Crystal, System, Functional, Remark, Result
gaseous Mo(NtBu)Me, name: (tert-butylimido)(methyl)molybdenum, G0W0@ωB97X-D3(BJ)//ωB97X-D3(BJ), not checked against measurements, "IE of occupied level 19, numbered from the top with degenerate levels merged 22.3 eV; IE of occupied level 20, numbered from the top with degenerate levels merged 22.7 eV; IE of occupied level 21, numbered from the top with degenerate levels merged 26.6 eV"
gaseous MnCp(CO)(PH3), name: carbonyl(cyclopentadienyl)(phosphine)manganese, G0W0@ωB97X-D3(BJ)//ωB97X-D3(BJ), not checked against measurements; a ground state's spin is unsure, "IE of occupied level 19, numbered from the top with degenerate levels merged 14.3 eV; IE of occupied level 20, numbered from the top with degenerate levels merged 14.4 eV; IE of occupied level 21, numbered from the top with degenerate levels merged 17.4 eV; IE of occupied level 22, numbered from the top with degenerate levels merged 17.5 eV; IE of occupied level 23, numbered from the top with degenerate levels merged 17.8 eV; IE of occupied level 24, numbered from the top with degenerate levels merged 21.6 eV"
gaseous CoCp(CO)(thf), name: carbonyl(cyclopentadienyl)(tetrahydrofuran)cobalt, G0W0@ωB97X-D3(BJ)//ωB97X-D3(BJ), not checked against measurements; a ground state's spin is unsure, "IE of occupied level 19, numbered from the top with degenerate levels merged 13.4 eV; IE of occupied level 20, numbered from the top with degenerate levels merged 13.5 eV; IE of occupied level 21, numbered from the top with degenerate levels merged 14.7 eV; IE of occupied level 22, numbered from the top with degenerate levels merged 14.8 eV; IE of occupied level 23, numbered from the top with degenerate levels merged 14.8 eV; IE of occupied level 24, numbered from the top with degenerate levels merged 15.0 eV"
gaseous Hf(MeCp)2Me, name: methylbis(methylcyclopentadienyl)hafnium, G0W0@ωB97X-D3(BJ)//ωB97X-D3(BJ), not checked against measurements, "IE of occupied level 19, numbered from the top with degenerate levels merged 23.8 eV; IE of occupied level 20, numbered from the top with degenerate levels merged 26.8 eV; IE of occupied level 21, numbered from the top with degenerate levels merged 38.6 eV; IE of occupied level 22, numbered from the top with degenerate levels merged 39.0 eV"
gaseous CrCp(CO)(NO), name: carbonyl(cyclopentadienyl)(nitrosyl)chromium, G0W0@ωB97X-D3(BJ)//ωB97X-D3(BJ), not checked against measurements; spin-contaminated, "IE of occupied level 19, numbered from the top with degenerate levels merged 18.3 eV; IE of occupied level 20, numbered from the top with degenerate levels merged 19.4 eV; IE of occupied level 21, numbered from the top with degenerate levels merged 20.0 eV; IE of occupied level 22, numbered from the top with degenerate levels merged 21.4 eV; IE of occupied level 23, numbered from the top with degenerate levels merged 22.9 eV; IE of occupied level 24, numbered from the top with degenerate levels merged 27.3 eV"
gaseous SiCl2(NEt2), name: dichloro(diethylamido)silicon, G0W0@ωB97X-D3(BJ)//ωB97X-D3(BJ), not checked against measurements, "IE of occupied level 19, numbered from the top with degenerate levels merged 16.5 eV; IE of occupied level 20, numbered from the top with degenerate levels merged 17.6 eV; IE of occupied level 21, numbered from the top with degenerate levels merged 19.9 eV; IE of occupied level 22, numbered from the top with degenerate levels merged 21.2 eV; IE of occupied level 23, numbered from the top with degenerate levels merged 23.4 eV; IE of occupied level 24, numbered from the top with degenerate levels merged 24.7 eV"
gaseous AuMe2(PMe3), name: dimethyl(trimethylphosphine)gold, G0W0@ωB97X-D3(BJ)//ωB97X-D3(BJ), not checked against measurements, "IE of occupied level 19, numbered from the top with degenerate levels merged 15.5 eV; IE of occupied level 20, numbered from the top with degenerate levels merged 15.9 eV; IE of occupied level 21, numbered from the top with degenerate levels merged 18.6 eV; IE of occupied level 22, numbered from the top with degenerate levels merged 20.5 eV; IE of occupied level 23, numbered from the top with degenerate levels merged 20.9 eV; IE of occupied level 24, numbered from the top with degenerate levels merged 21.4 eV"
gaseous Pt(CO)2(thf), name: dicarbonyl(tetrahydrofuran)platinum, G0W0@ωB97X-D3(BJ)//ωB97X-D3(BJ), not checked against measurements, "IE of occupied level 19, numbered from the top with degenerate levels merged 19.0 eV; IE of occupied level 20, numbered from the top with degenerate levels merged 20.1 eV; IE of occupied level 21, numbered from the top with degenerate levels merged 20.5 eV; IE of occupied level 22, numbered from the top with degenerate levels merged 24.2 eV; IE of occupied level 23, numbered from the top with degenerate levels merged 25.2 eV; IE of occupied level 24, numbered from the top with degenerate levels merged 32.4 eV"
gaseous SnH2Ph, name: dihydrido(phenyl)tin, G0W0@ωB97X-D3(BJ)//ωB97X-D3(BJ), not checked against measurements, "IE of occupied level 19, numbered from the top with degenerate levels merged 26.3 eV"
gaseous CoOI2, name: diiodooxocobalt, G0W0@ωB97X-D3(BJ)//ωB97X-D3(BJ), not checked against measurements; a ground state's spin is unsure, "IE of occupied level 19, numbered from the top with degenerate levels merged 13.4 eV; IE of occupied level 20, numbered from the top with degenerate levels merged 14.4 eV; IE of occupied level 21, numbered from the top with degenerate levels merged 15.0 eV; IE of occupied level 22, numbered from the top with degenerate levels merged 15.4 eV; IE of occupied level 23, numbered from the top with degenerate levels merged 20.7 eV; IE of occupied level 24, numbered from the top with degenerate levels merged 21.4 eV"